Computed values

1. breakdown of HCOOH already adsorbed on rhodium (211) into HCO* and OH*: rev-vdW-DF2 (remark: this method missed its lab check) activation barrier from the adsorbed reactant 0.65 eV, energy of the transition state relative to the gas-phase reactant -0.35 eV
2. the reaction CHCNC* → CHC* + CN* on Ru(10-15): RPBE//rev-vdW-DF2 activation barrier from the adsorbed reactant 0.43 eV
3. the reaction Si2* → 2 Si* on Si-terminated tetragonal WSi2(112): rev-vdW-DF2 (remark: this method missed its lab check; the surface itself rearranges; the saddle has no imaginary mode on a rigid slab) activation barrier from the adsorbed reactant 0.25 eV
4. breakdown of CCHCH₂CCCHCHC already adsorbed on iridium (111) into CCH₂CHC* and CCHCHC*: rev-vdW-DF2 (remark: this method missed its lab check) activation barrier from the adsorbed reactant 1.53 eV
5. ligand detachment step on RuAl(100) with Al termination (Ru(CH₃C(CH₂)CH₃)F₄* → RuF₄* + CH₃C(CH₂)CH₃*): r²SCAN+rVV10//rev-vdW-DF2 (remark: the same calculation in rev-vdW-DF2 missed its lab check; only an estimate, as no saddle converged) activation barrier from the adsorbed reactant 1.01 eV
6. the reaction CH3CH(CH3)NCHCHNC(CH2)CH3* → CH3CH(CH3)NCHCHNC(CH)CH3* + H* on Al/Ni-terminated NiAl(110): r²SCAN+rVV10//rev-vdW-DF2 (remark: the same calculation in rev-vdW-DF2 missed its lab check) activation barrier from the adsorbed reactant 0.55 eV, energy of the transition state relative to the gas-phase reactant -2.49 eV
7. the reaction SiH2CH3* → SiHCH3* + H* on Si-terminated C54-TiSi2(111): optB88-vdW//rev-vdW-DF2 (remark: the same calculation in rev-vdW-DF2 missed its lab check) activation barrier from the adsorbed reactant 0.35 eV
8. breakdown of NCCHO already adsorbed on copper (111) into HCO* and CN*: optB88-vdW//rev-vdW-DF2 (remark: the same calculation in rev-vdW-DF2 missed its lab check) activation barrier from the adsorbed reactant 0.77 eV, energy of the transition state relative to the gas-phase reactant 0.08 eV
9. cyclo[CCHCH(O)CHCHCH]* → cyclo[CCCH(O)CHCHCH]* + H* on Mo(110): optB88-vdW//rev-vdW-DF2 (remark: the same calculation in rev-vdW-DF2 missed its lab check) activation barrier from the adsorbed reactant 1.17 eV
10. dissociation of adsorbed CH into adsorbed C and H atoms on the Co/Si-terminated CoSi(100) surface: RPBE//rev-vdW-DF2 activation barrier from the adsorbed reactant 1.90 eV
11. cleavage of chlorine from surface-bound CH₃Cl, with CH₃ and Cl both staying adsorbed, on NbSi₂(10-12) terminated by silicon: RPBE//rev-vdW-DF2 (remark: the reactant is unbound in this method, so this means little) activation barrier from the adsorbed reactant 0.72 eV
12. CF₂O* → CF₂* + O* on W(110): optB88-vdW//rev-vdW-DF2 (remark: the same calculation in rev-vdW-DF2 missed its lab check) activation barrier from the adsorbed reactant 0.03 eV, energy of the transition state relative to the gas-phase reactant -1.32 eV